[DFT (PBEsol)] Y6Rh5Pd [Cmmm], (010) surface, 14.4 Å film: WF = 3.53 eV
[r²SCAN+D4+SOC] (110) Ag4CuAl3 surface [P2/m], 9.8 Å thick film: WF = 4.56 eV
[optB88-vdW] (100) CaPt2AlSi surface [P4/nmm], 4.1 Å thick film (remark: doubtful): WF = 3.49 eV
[r²SCAN+rVV10] (110) RhNiCuZn surface [F-43m], 4.1 Å thick film: WF = 4.82 eV
[DFT (PBEsol)] La4SbSe2S [Imma], (110) surface, 15.2 Å film: WF = 2.85 eV
[r²SCAN+rVV10] Ca2MnI6, neutral Mn vacancy in a sheet, 36-atom cell: WF = 6.56 eV
[rev-vdW-DF2] (010) TaNbMo2 surface [Cmm2], 4.6 Å thick film: WF = 4.76 eV
[PBEsol+D3(BJ)] (100) B2NP surface [P-4m2], 4.3 Å thick film (remark: doubtful): WF = 5.61 eV
[HSEsol] (100) CaMg2Zn9 surface [C2/m], 4.2 Å thick film: WF = 3.99 eV
[BLYP] (001) BaY3Ru surface [Pmma], 6.6 Å thick film: WF = 0.87 eV
[optB86b-vdW] (001) Ti2TaSi6 surface [C222], 13.1 Å thick film: WF = 4.03 eV
[HSE06 hybrid DFT] Ta2Nb2CN3 [P-3m1], (11-20) surface, 6.1 Å film: WF = 3.69 eV
[HSE06 hybrid DFT] (100) Ir2PdSi2 surface [P4/mbm], 14.0 Å thick film: WF = 5.01 eV
[r2SCAN meta-GGA] NiSnBi [R-3m], (11-20) surface, 6.4 Å film: WF = 4.56 eV
[HSE06 hybrid DFT] (010) Hf3Mo2Pd surface [Cmmm], 20.6 Å thick film: WF = 4.53 eV
[SOGGA] (101) Ba4Sr4Ca5 surface [I4/m], 11.0 Å thick film: WF = 2.51 eV
[HSE06 hybrid DFT] (010) Pt3Cu7 surface [C2/m], 3.7 Å thick film: WF = 4.85 eV
[r2SCAN meta-GGA] LaRu2GeN [Cmcm], (100) surface, 7.9 Å film: WF = 3.71 eV
[rev-vdW-DF2] (100) Hf2Te surface [C2/m], 22.6 Å thick film: WF = 4.14 eV
[HSE06 hybrid DFT] (001) CoSe2 surface [C2/m], 8.0 Å thick film: WF = 5.16 eV
[optPBE-vdW] (11-20) MgSc2Hf surface [R-3m], 11.1 Å thick film: WF = 3.39 eV
[MS0] (100) In2Se5 surface [I4/m], 3.6 Å thick film: WF = 6.19 eV
[rVV10] Zr2PS2 [R-3m], freestanding sheet, 1L nanosheet: WF = 5.58 eV
[MS1] (10-10) VMoP2 surface [P-3m1], 8.1 Å thick film: WF = 4.74 eV